a (11-22) grain boundary in Ru with its tight atom taken out by LDA (SIESTA, on a learned potential's structure, single-ζ) => specific resistance γR 0.6921 fΩ m²